zinc-blende GaAs in F-43m, Ga–vacancy defect pair (Ga_{As}–v_{As}), charge +2, spin 1/2, about Cs symmetry, nucleus: As with 4 Ga at 2.43 to 2.46 Å, 4.02 Å from the atom with the most spin, mean of 2 alike
functional: hybrid DFT (HSE06)
remark: probably depends on the cell's size; the isotropic part lacks core polarization; in a test radical the isotropic part was over 25% off the all-electron value
⁷⁵As principal hyperfine coupling constant of smallest magnitude: -3.74 MHz
principal HFCC A(⁷⁵As), intermediate in magnitude: -6.11 MHz
largest-magnitude principal value of the ⁷⁵As hyperfine tensor: 23.1 MHz